DFT results

wurtzite zinc(II) oxide, hydrogen in an interstitial position complexed with a tin-on-zinc substitution, overall spin moment 1 μB when the defect charge is +2, 0 μB when it is +1
functional: DD-r²SCAN
remark: one charge is never the lowest (negative U); the pair isn't bound at some charges; such values missed their lab check
vertical optical emission energy, conduction band to defect, charge +2 before capture: 1.07 eV
vertical photoionization energy for electron emission from charge state +1: 2.87 eV
vertical transition energy for radiative hole capture, initial charge state +1: 0.48 eV
Franck-Condon photoionization energy for hole release from charge +2: 2.28 eV

magnesium aluminum oxide spinel, tungsten in an interstitial position
functional: HSE
remark: a lower state may be missing; the guest may have taken a host atom's site; spin-orbit coupling matters here, and is left out; less sure for a partly filled d or f shell; the host's gap may be too narrow; this method missed its lab check
trap level Et − Ev (+5/+4): 1.87 eV
trap depth Ec − Et (+5/+4): 5.31 eV

MgO (magnesia) (Fm-3m), copper in an interstitial position, charge state +2, 1 unpaired electron, free-carrier scattering neglected, defect concentration 1 × 10²⁰ cm⁻³
functional: PBEsol (partly with r²SCAN force constants) + T-matrix and Boltzmann transport
remark: the same calculation in r2SCAN missed its lab check on dopants that give free carriers; the defect's scattering is probably a little low; leaves out scattering by the defect's spin or reorientation; rough, as an atom is too loosely held to be harmonic; sensitive to a small gap between the defect's levels
mean defect-induced phonon scattering rate at 2 THz: 200 ns⁻¹
mean defect-induced phonon scattering rate at 3 THz: 290 ns⁻¹
mean defect-induced phonon scattering rate at 4 THz: 300 ns⁻¹
mean defect-induced phonon scattering rate at 6 THz: 230 ns⁻¹
mean defect-induced phonon scattering rate at 8 THz: 210 ns⁻¹
mean defect-induced phonon scattering rate at 12 THz: 290 ns⁻¹

a bilayer of GaSe-type In2SeTe (Se-In-In-Te from the bottom) on GaSe-type In2SeTe (Te-In-In-Se from the bottom) in AbbA BaaB stacking, sites lettered from the bottom, anions in capitals
functional: rev-vdW-DF2
remark: not checked against measurements; sensitive to the choice of valence shells
interlayer separation measured between the facing planes of atoms: 3.031 Å

single Sb adatom on clean Si(100)-p(2×2) with buckled dimers
functional: GGA-PBEsol
remark: not checked against measurements; the adatom is metastable, as it's lower once it enters or rearranges the surface
adatom adsorption energy, E_ads = E(slab+atom) − E(slab) − E(atom): -3.276 eV

atomic H on the Al-terminated γ-TiAl(110) surface, indices of the four-atom cell, the most weakly bound atom of an adsorbed layer of 10.2 H atoms/nm² (7 per cell), with the others left on the surface, most stable site
functional: rev-vdW-DF2
vertical position of H above the clean surface's outermost atoms: 2.03 Å
nearest-neighbor H–Al distance: 1.61 Å
r(H···H) to the closest other H in the layer: 2.71 Å
Bader charge on H: -0.69 e

amorphous In-Ga-Zn oxide (In:Ga:Zn = 10:1:1), O atom (bonded to 3 In and 1 Zn; 2.53 Å from the defect) at an O vacancy (charge +2; the missing O was bonded to 4 In; nearest metals In at 2.1 Å, In at 2.2 Å, In at 2.5 Å, In at 2.6 Å and Zn at 3.4 Å)
functional: r²SCAN
remark: such values missed their lab check; a learned potential made the glass
¹⁷O quadrupole coupling C_Q (eQV_zz/h): -3.18 MHz
EFG asymmetry parameter η: 0.52

rutile stannic oxide (P4_2/mnm), gallium-on-tin substitution complexed with a gallium-on-tin substitution, charge -1, spin 1/2, about Cs symmetry, nucleus: Sn with 6 O at 2.06 to 2.08 Å, 4.68 Å from the atom with the most spin
functional: PBEsol on HSE06 geometries
spin-up minus spin-down electron count in the atom's Voronoi cell: -0.001 electrons

F2 adsorption on fluorinated bixbyite In2O3(111), bridging F coverage 3.4 nm⁻², molecularly adsorbed at 0.56 per nm²
functional: r²SCAN+rVV10
remark: at best metastable, as a reacted form is lower in r2SCAN+rVV10
shortest bond length between an F atom of the adsorbate and an In atom of the surface: 2.31 Å
largest-magnitude change in F-F bond length on adsorption (signed): 0.200 Å

Si/Ti-terminated TiSi(210) with N in a subsurface interstitial position, axes b < c < a, the most weakly bound atom of an adsorbed layer of 10.3 N atoms/nm² (10 per cell), with the others left on the surface, most stable site up to 2.15 Å deep
functional: rev-vdW-DF2
remark: the layer reconstructs the surface, and other reconstructions may be lower
maximum host-atom displacement induced by all N atoms in the cell: 1.78 Å
E_strain of the host lattice (whole cell, due to all N atoms): 8.07 eV

4H-silicon carbide (P6_3mc), gallium-on-silicon substitution complexed with an arsenic-on-silicon substitution, ground-state structure at each charge state q
functional: DD-r²SCAN
remark: not checked against measurements
relaxation volume ΔV_rel of the 0 charge state: 6.1 Å^3
rate of change of formation energy with (001) in-plane biaxial tensile strain at charge 0: -161 meV/%
strain derivative of the defect formation energy for uniaxial stress along [100] (tensile strain positive), charge state 0, minimum over defect orientations: -66 meV/%
rate of change of the formation energy with uniaxial-stress tensile strain along [100], q = 0, highest value over orientations: -63 meV/%

amorphous multicomponent oxide with In, Ga and Zn cations in a mole ratio of 4:1:1, O atom (bonded to 2 In and 1 Ga at 1.84 to 2.06 Å), defect-free, melt-quenched sample 6
functional: HSE06 on r²SCAN geometries
remark: such values missed their lab check; a learned potential made the glass
¹⁷O quadrupole coupling C_Q (eQV_zz/h): 5.51 MHz

amorphous InGaZnO4 of low density (5.24 g/cm³), H on metal at an O vacancy holding two H (charge 0)
functional: r²SCAN
remark: such values missed their lab check, which had only other elements; a learned potential made the glass; some sites include a lasting rearrangement of the glass
mean magnitude of the ²H quadrupolar coupling constant C_Q over 18 sites: 0.066 MHz
²H C_Q magnitude (min. of 18 sites): 0.032 MHz
maximum magnitude of the ²H quadrupolar coupling constant C_Q over 18 sites: 0.085 MHz
1σ scatter of absolute ²H C_Q values over 18 sites: 0.013 MHz
size of the quadrupole coupling C_Q of ²H, mean over the 5 sites where it's bonded to 1 Ga and 1 Zn: 0.073 MHz
size of the quadrupole coupling C_Q of ²H, mean over the 3 sites where it's bonded to 1 In and 1 Zn: 0.066 MHz

clean cubic TaN(100) in a distorted geometry, intact adsorbed Ta(NMe2)5, θ = 0.65 nm⁻²
functional: r²SCAN on r²SCAN+rVV10 geometries
remark: the thin slab distorts; the surface is metastable, as it has a lower form; partly dissociated, with a bond stretched by over 18%
surface work function in the presence of the adsorbate: 2.64 eV

bare (111)-oriented Rh, band of the scissor of NH2 bonded to two Rh (2 modes per cell) at the reacting site after the step N2H4 → NH2* + NH2* (N2H4 dissociates at its N-N bond), cell covering 1.0 square nanometres
functional: GGA-PBEsol
remark: such values missed their lab check in r2SCAN+rVV10; the product may have lower forms
intensity-weighted band center in the harmonic approximation: 1444 cm⁻¹

perovskite-phase SrHfO3 with Cd occupying 1 of the Sr sites in 8 formula units, space group P-4m2, zero stress, pseudocubic axes with a ≤ b ≤ c
functional: GGA-PBEsol
remark: the same calculation in PBEsol on the r2SCAN+rVV10 structure missed its lab check
electronic dielectric constant along a: 4.50
clamped-ion permittivity along the b axis: 4.50
cc component of the high-frequency dielectric tensor ε∞: 4.63

interstitial O at the interfaces of SiO2 with both polar surfaces of 4H-SiC, 0.7 Å into the amorphous SiO2 from interface 1, the Si face, (0001), of 4H-SiC against SiO2, bonded to 1 C + 1 Si at charge +2, bonded to 1 Si at charge -2
functional: HSE
remark: one site in one model
total spin moment in charge state -1: 1 Bohr magnetons
closest-neighbor bond length of the O atom, to Si, charge state -1: 1.562 Å
atomic charge of O in the intrinsic atomic orbital basis, charge state -1: -0.96 e
maximum on-site spin moment from Hirshfeld partitioning, on C, charge state -1: 0.60 Bohr magnetons

monoclinic zirconium dioxide (P2_1/c), fluorine in an interstitial position complexed with a chlorine-on-oxygen substitution, charge +1, spin 1/2, on the O site with 3 Zr at a mean 2.09 Å, about C1 symmetry, nucleus: Zr with 7 O at 2.06 to 2.26 Å, 2.26 Å from the atom with the most spin
functional: r²SCAN on HSE06 geometries
remark: this charge is never the stable one; the isotropic part lacks core polarization; in a test radical the isotropic part was over 25% off the all-electron value
axial hyperfine parameter b of ⁹¹Zr (defined by A∥ = a + 2b): 0.41 MHz

In on Al's site near the interface of Al2O3 on As-terminated In0.5Ga0.5As(001), 0.4 Å into the amorphous Al2O3 from interface 1, the upper As-terminated (001) face of In0.5Ga0.5As against Al2O3, at a site bonded to 4 O
functional: HISS
remark: one site in one model; shallow levels aren't counted; includes a wider rearrangement of the stack
preferred charge state in the p-type limit (Fermi level at the In0.5Ga0.5As VBM): 0.00 e
charge state with the lowest formation energy for EF at the CBM of In0.5Ga0.5As: -2 e

polar o-HfO2 with 6.25% of the cations replaced by Ba and 3.12% of the O sites left vacant as compensation, (111) layer biaxially strained by 0%, one Hf30Ba2O62 quasirandom cell, no configurational averaging
functional: HSE06 on r²SCAN+rVV10 geometries
remark: not checked against measurements
calculated energy band gap (counting any defect levels): 5.4 eV

aqueous cleavage of the Si-O bond of Si(OH)3-OB(OH)2 (a cluster model of borosilicate glass) by HO2⁻ (keeping its O-O bond), 3 additional explicit water molecules, 1 M etchant, associative mechanism
functional: r²SCAN-D4/SMD//B3LYP-D4
remark: this method missed its lab check
ΔGRC relative to isolated reactants (T = 25 °C): -27.9 kJ/mol
first transition-state free energy referenced to the reactants at infinite separation (silicon–oxygen bond formation, 25 °C): 7.3 kJ/mol
G_rel of the intermediate (adduct, 25 °C, separated reactants as reference): -7.4 kJ/mol
ΔG‡ of the second TS (Si–O scission with H transfer, 25 °C) measured from the separated reactants: 29.1 kJ/mol
Gibbs free energy change from the separated reactants to the product complex at 25 °C: -7.5 kJ/mol

a-GeS2, reaction Ge-S + NH3 → Ge-NH2 + H-S of one molecule with one Ge-S bond, for one representative 2.22 Å Ge–S bond, attacked Ge coordinated by 4 S, leaving S by 2 Ge, Ge–S–Ge angle 100°
functional: r²SCAN on r²SCAN+rVV10 geometries
remark: the same calculation in r2SCAN+rVV10 missed its lab check on reaction energies; a learned potential made the glass; other bonds change too
reaction energy ΔE referenced to the isolated molecule and the bare glass, negative if favorable: 1.04 eV

germanium (111) surface, fully hydrogen-terminated with one H per top Ge atom, after adsorbing 3.2 HCl per nm², removal of one surface atom as GeH2Cl(g), simulation cell with a 1.25 nm² cross-section parallel to the surface
functional: RPBE//r²SCAN+rVV10
remark: not checked against measurements; a rebuilt layer, which a real surface needn't reach; an upper bound
energy required for removal at the least strongly held site found, any ligands being taken from the surface: 2.32 eV

bare β-Ga2O3(010), etch step *Ga + *OH + HBr(g) → *Ga-Br + H2O(g) (HBr turning OH into H2O; once the site has reacted with 1 HBr), 1.37 nm² cell
functional: r²SCAN+rVV10
remark: the surface is metastable, as it has a lower form
Ga-Br distance at the transition state (a bond that the reaction forms): 2.74 Å
O-H distance at the transition state (a bond that the reaction forms): 1.48 Å
scissile Br–H bond length in the transition structure: 1.54 Å
O-Ga bond length at the saddle point, shorter of two broken bonds: 1.96 Å
transition-state O-Ga bond length, longer of the two bonds broken: 2.14 Å
lower bound on the wavenumber of the unstable (imaginary) mode at the TS: 207 cm⁻¹

clean RuO2(110) slab, etch step SF6(g) → 2 F (each on 1 Ru) + SF4 (near the surface, with no covalent bond to it) (SF6 breaking its S-F bond), simulation cell with a 1.18 nm² cross-section parallel to the surface
functional: RPBE//r²SCAN+rVV10
remark: not checked against measurements; its electronic state is in doubt; r2SCAN+rVV10's magnetism here may be an artefact
E_ads before reaction (negative = bound): 0.37 eV
energy change from the separated reactants to the product: -1.34 eV

ordered GeSe0.25S0.75 (P-1), silicon-on-sulfur substitution, chemically ordered alloy, 2i site, 3 Ge neighbors, mean bond length 2.44 Å
functional: HSE
remark: a further charge may be stable; a charge may not be stable
highest thermodynamically stable charge state: 4 e

aqueous Si-F hydrolysis on post-halogen-etch Si (Si(SiH3)3-F cluster) with H3O⁺ as the acid, adduct-free direct pathway, 1 M etchant, 2 added explicit waters
functional: ωB97M-V/SMD//B3LYP-D4
remark: this method missed its lab check; probably too high, as the hydronium must stay beside the bond
ΔGRC relative to isolated reactants (T = 25 °C): 32.3 kJ/mol
Gibbs free energy of the transition state (Si–O formation, Si–F cleavage and H transfer) relative to the separated reactants at 25 °C: 76.3 kJ/mol
Gibbs free energy change from the separated reactants to the product complex at 25 °C: 68.3 kJ/mol

wurtzite gallium(III) nitride (P6_3mc), silicon-on-gallium substitution complexed with a calcium-on-gallium substitution, overall spin moment 1 μB when the defect charge is +1, 0 μB when it is 0
functional: r²SCAN
remark: one charge would lose its carrier to a band; such energies were too low in their lab check
vertical optical emission energy, conduction band to defect, charge +1 before capture: 2.23 eV
Franck-Condon photoionization energy for hole release from charge +1: 0.13 eV

the aqueous cleavage of the Si-O bond of Si(CH3)F2-OSiH3 (a cluster model of a low-k organosilicate) by F⁻, 3 further explicit waters, etchant at 1 mol/L, associative path
functional: ωB97M-V/SMD//B3LYP-D4
remark: this method missed its lab check; no saddle was found, so a constrained structure stands in for it
electronic energy of TS2 (Si-O bond cleavage) relative to the separated reactants: 12.1 kJ/mol

wurtzite Al0.67Sc0.33N(0001) film sandwiched between two W(110) electrodes under short-circuit boundary conditions, 8 cation planes thick, ordered alloy with zigzag chains of the rarer cation, bcc W strained to fit the film, abrupt single-domain model, with 1/3 N added for each outermost cation at its top interface, polarized toward the top interface
functional: RPBE on r²SCAN+rVV10 geometries
remark: not checked against measurements
n-type Schottky barrier shift at the top interface with respect to the stoichiometric case: 0.09 eV

reaction MoCp(CO)2(NO)* → MoCp(CO)(NO)* + CO* on Mo(110) precovered with 4.6 NH per nm², 1.75 nm² of surface per periodic cell
functional: r²SCAN+rVV10//rev-vdW-DF2
remark: the same calculation in rev-vdW-DF2 missed its lab check on clean surfaces' barriers
transition-state energy referenced to the vapour-phase reactant: -5.57 eV
transition-state energy relative to that on the clean surface, both referenced to the gas phase: 0.67 eV

rutile germania (P4_2/mnm), germanium-site vacancy, overall spin moment 2 μB when the defect charge is 0, 1 μB when it is -1
functional: HSE
remark: the same atoms are lower as another defect
trap level Et − Ev (0/−1): 1.71 eV
trap depth Ec − Et (0/−1): 2.07 eV